- amorphous GaZnO_x (Ga/Zn = 2/1), O atom (bonded to 1 Ga and 3 Zn; to 2 Ga and 3 Zn without the defect; 2.43 Å from the defect) at an O vacancy holding two H (charge 0; as two H on metals; the missing O was bonded to 2 Ga and 2 Zn; nearest metals Zn at 1.7 Å, Ga at 2.0 Å, Ga at 2.2 Å, Zn at 2.4 Å and Zn at 3.5 Å): LAK on r2SCAN geometries (remark: such values missed their lab check; a learned potential made the glass) ¹⁷O C_Q -2.37 MHz
- the gas-phase abstraction Co(acac)2 + NH2 → Co(CH3C(O)CHC(CH2)O)(acac) + NH3, acac: acetylacetonate: PW6B95-D3(BJ)//ωB97X-D3(BJ) (remark: the same calculation in ωB97M-V missed its lab check on activation energies) activation enthalpy at 298 K (from separated reactants, quintet path) 17.3 kJ/mol